Calculated properties

Q: What does DFT (r2SCAN) give for LiBa4Sb3O12 (Im-3m)?
A: The mean on-site force constant Φii of Li is 22 N/m, the mean on-site force constant Φii of Ba is 111 N/m, the mean on-site force constant Φii of Sb is 552 N/m and the mean on-site force constant Φii of O is 176 N/m.

Q: What does r2SCAN+rVV10 give for Cs2CuBr4 (Pnma)?
A: The mean on-site force constant Φii of Cs is 24 N/m, the mean on-site force constant Φii of Cu is 113 N/m and the mean on-site force constant Φii of Br is 51 N/m.